- TiSe2 (titanium diselenide), two-dimensional (2D) nanosheet: vdW-DF-cx E_vac − EF 5.50 eV